First-principles data

Calculations on anatase O2Ti [I4_1/amd] with HSE06 yield a computed direct band gap of 3.915 eV. In experiments on O2Ti (I41/amd), the smallest direct gap is 3.5 eV (anatase).